{"compound": "cubic Cu", "space_group": "Fm3̄m, cubic", "system": "pair of substitutional W and S atoms on the Cu sublattice, periodic simulation cell of 108 sites", "method": "r2SCAN meta-GGA", "remark": "this method missed its lab check on indium's pairs in Cu and Ag; the interaction reaches far, so further shells and periodic images may matter", "binding energy Eb in the most energetically favorable arrangement identified (positive values indicate attraction) [eV]": 0.222}
{"compound": "B substituting for one Ta atom at a depth of 1.2 Å in Si-terminated TaSi₂(101̄2)", "system": "B shifts off the site during geometry optimization", "method": "rev-vdW-DF2", "remark": "metastable, as the impurity lies over 1 eV lower away from the site", "height of B relative to the top atomic plane of the clean surface [Å]": -1.70, "off-site relaxation distance of boron [Å]": 1.11, "shortest d(B–Si) [Å]": 2.01, "shortest d(B–Ta) [Å]": 2.42, "QTAIM charge of B [e]": -0.94, "largest shift in a host atom's position [Å]": 0.64}
{"compound": "gas-phase reaction ZnF2 → ZnF + F", "method": "PBE0-D3(BJ)", "bond dissociation energy at 298 K (as an enthalpy) [kJ mol⁻¹]": 482.8, "ΔS(298 K, 1 bar) for the reaction [J/(mol K)]": 139}
{"compound": "tetragonal TaP", "space_group": "I4₁md, tetragonal", "system": "freestanding 1.16 nm (100) film, 7 monolayers, 300 K, transport along [010], projected onto atomic spheres", "method": "r2SCAN meta-GGA", "remark": "magnetic here, unlike the bulk, perhaps spuriously", "ballistic conductance projected onto layer 7 from the top (Ta + P), normalized to the total [%]": 20.8}
{"compound": "dimerized Si(100)-(2×1) surface saturated with one H atom per dimer atom", "system": "reaction Si-H* + SiCl4 → Si-SiCl3* + HCl, surface cell area 1.18 nm²", "method": "ωB97M-V//r²SCAN+rVV10", "remark": "not checked against measurements; other bonds change too", "ΔE, separated reactants → adsorbed products [eV]": 0.23, "reaction energy between isolated reactants and isolated products [eV]": 0.41, "desorption energy of the gaseous by-product [eV]": 0.18}
{"compound": "fourth transition state in the aqueous cleavage of the Si-N bond of Si(NH2)2F-N(SiH3)2 (a cluster model of silicon nitride) by H3PO4", "system": "3 further explicit waters, etchant at 1 mol/L, associative path; at this point: H transfer", "method": "B3LYP-D4/C-PCM", "Si–N(leaving group) distance [Å]": 1.809, "absolute value of the imaginary frequency [cm^-1]": 723}
{"compound": "(110) silicon with a SiO₂ overlayer", "system": "Si dangling bond (backed by three Si, a centre of the Pb family) near the interface, 0.7 Å into the Si from interface 2, total charge 0, reaction: Si• + H2O → Si-OH + H", "method": "HISS", "remark": "one path at one site in one model; the bonds that change differ from those named; the released atom ends up bonded, not free; the products have a lower arrangement; not checked against measurements", "ETS − EFS [eV]": 0.63}
{"compound": "the gas-phase reaction Zn(iPr-amd)(C2H5) → ZnH(iPr-amd) + C2H4", "system": "iPr-amd: N,N'-diisopropylacetamidinate", "method": "r²SCAN-D4//PBE0-D3(BJ)", "remark": "not checked against measurements", "reaction enthalpy at 298 K [kJ mol⁻¹]": 103.6}
{"compound": "a-Ga-Zn-O (cation ratio Ga:Zn = 2:1)", "system": "Zn atom (neighbours O at 1.96, 1.99, 2.08 and 2.32 Å; nearest metal Ga at 2.78 Å; 1.64 Å from the defect) at an O vacancy (charge +1; the missing O was bonded to 2 Ga and 1 Zn; nearest metals Zn at 1.6 Å, Ga at 1.7 Å, Ga at 2.7 Å, Ga at 3.2 Å and Ga at 3.5 Å)", "method": "HSE06 on r²SCAN geometries", "remark": "not checked against measurements; a learned potential made the glass; the isotropic part lacks core polarization; this form is never the stable one in HSE06", "isotropic part of the ⁶⁷Zn hyperfine interaction [MHz]": 134, "principal ⁶⁷Zn hyperfine coupling constant of smallest magnitude [MHz]": 126, "⁶⁷Zn HFC tensor principal value of intermediate magnitude [MHz]": 126, "largest-magnitude principal value of the ⁶⁷Zn hyperfine tensor [MHz]": 151}
{"compound": "Ru(101̄5) with adsorbed CH₂C(C)CH₂O", "method": "optB88-vdW//rev-vdW-DF2", "remark": "the same calculation in rev-vdW-DF2 missed its lab check", "formation energy relative to CH₄(g), H₂O(g) and H₂(g) [eV]": 2.83}
{"compound": "monoclinic ZrO₂(1̄11), hydroxylated (4.5 bridging OH per nm²)", "system": "reaction O-H* + MoCp2H2 → O-MoH(C5H5)2* + H2 (MoCp2H2 = bis(cyclopentadienyl)dihydridomolybdenum), surface cell area 1.33 nm²", "method": "r²SCAN+rVV10", "transition-state Bader charge of the reacting O atom [e]": -1.26, "transition-state Bader charge of the reacting Mo atom [e]": 1.48}
{"compound": "atomic H on the Sc-terminated ScSi(010) surface", "system": "axes c < a < b, 1.7 H atoms/nm², most stable site", "method": "BEEF-vdW on rescaled rev-vdW-DF2 geometries", "remark": "the same calculation in rev-vdW-DF2 missed its lab check on pure metals", "dissociative adsorption energy of gaseous H₂ per H atom (negative for exothermic adsorption) [eV]": -0.24}